First-principles data

PBE barriers and bonds in kinetic Monte Carlo predicts that Al on Al(100) at −2% strain, at 290 K and 3 ML/s has a log₁₀ of the island number density in cm⁻² of 13.15 and a fraction of the seed layer still exposed at 1 ML of 9.84 %.